Calculations on FeMnB (space group Cmcm, No. 63) with DFT (r2SCAN) yield a volume-normalised absorption cross-section of a small spherical particle in water over 400–700 nm of 15 μm²/μm³ and a volume-normalised absorption cross-section of a small spherical particle in water over 700–1350 nm of 4.4 μm²/μm³. Calculations on Zr5Si4 (space group P63/mcm, No. 193) with DFT (r2SCAN) yield a volume-normalised absorption cross-section of a small spherical particle in water over 400–700 nm of 13 μm²/μm³ and a volume-normalised absorption cross-section of a small spherical particle in water over 700–1350 nm of 4.9 μm²/μm³. Calculations on La4MgIn12 (space group Im-3m) with DFT (r2SCAN) yield a volume-normalised absorption cross-section of a small spherical particle in water over 400–700 nm of 17 μm²/μm³ and a volume-normalised absorption cross-section of a small spherical particle in water over 700–1350 nm of 3.2 μm²/μm³. With DFT (r2SCAN), we obtain for LaPtP (space group I41md) a volume-normalised absorption cross-section of a small spherical particle in water over 400–700 nm of 13 μm²/μm³ and a volume-normalised absorption cross-section of a small spherical particle in water over 700–1350 nm of 5.4 μm²/μm³. Calculations on Ta5HfC6 (space group C2/m, No. 12) with DFT (r2SCAN) yield a volume-normalised absorption cross-section of a small spherical particle in water over 400–700 nm of 28 μm²/μm³ and a volume-normalised absorption cross-section of a small spherical particle in water over 700–1350 nm of 4.4 μm²/μm³. Calculations on Zn2Ir2FeMnTa2 (space group P-4m2, No. 115) with DFT (r2SCAN) yield a volume-normalised absorption cross-section of a small spherical particle in water over 400–700 nm of 9.8 μm²/μm³ and a volume-normalised absorption cross-section of a small spherical particle in water over 700–1350 nm of 4.9 μm²/μm³. With DFT (r2SCAN), we obtain for ZnSrSi (space group P-6m2, No. 187) a volume-normalised absorption cross-section of a small spherical particle in water over 400–700 nm of 15 μm²/μm³ and a volume-normalised absorption cross-section of a small spherical particle in water over 700–1350 nm of 3.2 μm²/μm³. With DFT (r2SCAN), we obtain for RuNb3Ta2 (space group Cmmm, No. 65) a volume-normalised absorption cross-section of a small spherical particle in water over 400–700 nm of 11 μm²/μm³ and a volume-normalised absorption cross-section of a small spherical particle in water over 700–1350 nm of 3.7 μm²/μm³.